Simulation summary

| Formula | Space group | System | Theory | Remark | Result |
|---|---|---|---|---|---|
| Ti₂GaS₄ | Fd-3m, no. 227 | at a pressure of 9 GPa | rSCAN | - | density of states N(E) averaged over approximately E_F ± 0.4 eV 0.605 states/eV per atom |
| SnCuS₂ | P4mm, no. 99 | at a pressure of 2 GPa | rVV10 | - | density of states N(E) averaged over approximately E_F ± 0.4 eV 0.400 states/eV per atom |
| CaMn₄O₈ | R-3m, no. 166 | - | GGA-PBEsol | - | density of states N(E) averaged over approximately E_F ± 0.4 eV 0.391 states/eV per atom; spin polarization P close to the Fermi level -98.61 % |
| V5O12 | C2 | on the lattice of Nb5O12 | GGA-PBE | - | density of states N(E) averaged over approximately E_F ± 0.4 eV 0.222 states/eV per atom; spin polarization P close to the Fermi level 75.92 %; largest local magnetic moment (spin contribution) 0.526 μB |
| TaWMo₂Se₈ | P3m1, no. 156 | - | r²SCAN | - | density of states N(E) averaged over approximately E_F ± 0.4 eV 0.186 states/eV per atom |
| Ti₃MoS₇Se | P3m1, no. 156 | uniaxially strained by +1.2% along [11-20] | WC | doubtful | density of states N(E) averaged over approximately E_F ± 0.4 eV 0.335 states/eV per atom |
| GaAl₅N₃As₃ | P3m1, no. 156 | - | LDA | - | density of states N(E) averaged over approximately E_F ± 0.4 eV 0.115 states/eV per atom |
| AsTaO2Se2 | Cmmm | - | GGA-PBEsol | - | density of states N(E) averaged over approximately E_F ± 0.4 eV 0.159 states/eV per atom |
| δ-MoN | P6₃mc, no. 186 | - | r2SCAN+rVV10 | - | density of states N(E) averaged over approximately E_F ± 0.4 eV 0.375 states/eV per atom |
| InB3N4 | C2/m | - | rev-vdW-DF2 | - | density of states N(E) averaged over approximately E_F ± 0.4 eV 0.140 states/eV per atom |
| Ru6Ir | P-3m1 | - | GGA-PBEsol | - | density of states N(E) averaged over approximately E_F ± 0.4 eV 0.821 states/eV per atom |
| Ni₆MoSi₆ | P6/mmm, no. 191 | - | LDA | doubtful | density of states N(E) averaged over approximately E_F ± 0.4 eV 0.427 states/eV per atom |
| Ti₃Nb₃Al₂C₄ | P3m1, no. 156 | (0001)-plane biaxial strain: +1% | GGA-PBEsol | - | density of states N(E) averaged over approximately E_F ± 0.4 eV 0.328 states/eV per atom; strain energy per atom 2.780 meV/atom; average in-plane stress (σ_xx + σ_yy)/2 (tensile > 0) 3.650 GPa |
| Co₂Ni₂SiGe | Pm, no. 6 | uniaxially strained by +0.75% along [001] | revPBE | - | density of states N(E) averaged over approximately E_F ± 0.4 eV 0.749 states/eV per atom |
| Mg₅Hg₃ | P6₃/mcm, no. 193 | shear strain of +1.5% between the [1-100] and [11-20] directions | GGA-PBE | doubtful | density of states N(E) averaged over approximately E_F ± 0.4 eV 0.316 states/eV per atom; strain energy per atom 0.420 meV/atom |
| cubic VO | - | (110)-plane biaxial strain: -3% | GGA-PBEsol | - | density of states N(E) averaged over approximately E_F ± 0.4 eV 0.640 states/eV per atom; largest local magnetic moment (spin contribution) 1.717 μB; average in-plane stress (σ_xx + σ_yy)/2 (tensile > 0) -6.324 GPa |
| GaAlBAs₃ | P6₃mc, no. 186 | - | PBE+D3(BJ) | - | density of states N(E) averaged over approximately E_F ± 0.4 eV 0.374 states/eV per atom |
| Mn3SnO | P-4m2 | - | LAK | - | density of states N(E) averaged over approximately E_F ± 0.4 eV 0.304 states/eV per atom; largest local magnetic moment (spin contribution) 4.140 μB |
| TaNb₂CN₂ | C2/m, no. 12 | at a pressure of 8 GPa | SCAN | - | density of states N(E) averaged over approximately E_F ± 0.4 eV 0.398 states/eV per atom |
| hexagonal Mg2Ni | P6222 | -2.4% biaxial strain in the (10-10) plane | LDA | - | density of states N(E) averaged over approximately E_F ± 0.4 eV 0.460 states/eV per atom |
| SbBN₂ | Cm, no. 8 | lattice fixed to that of AlBN₂ | LDA | doubtful | density of states N(E) averaged over approximately E_F ± 0.4 eV 0.115 states/eV per atom |
| WMo2N3 | P63/mmc | - | GGA-PBEsol | - | density of states N(E) averaged over approximately E_F ± 0.4 eV 0.451 states/eV per atom |
| PtNi₆ | R-3m, no. 166 | ferromagnetic configuration | optB88-vdW | - | density of states N(E) averaged over approximately E_F ± 0.4 eV 1.550 states/eV per atom; spin polarization P close to the Fermi level -65.26 %; largest local magnetic moment (spin contribution) 0.681 μB |
| Hg8STe7 | Pmmm | - | optB88-vdW | - | density of states N(E) averaged over approximately E_F ± 0.4 eV 0.488 states/eV per atom |